Q: What does PBEsol give for a neutral V$_\text{O}$ center in monoclinic NaPd$_2$O$_4$ (Pm, #6)?
A: The E$_{vac}$ (most electronegative element) is 1.64 eV and the change in total cell magnetization due to one vacancy is 0.00 μB.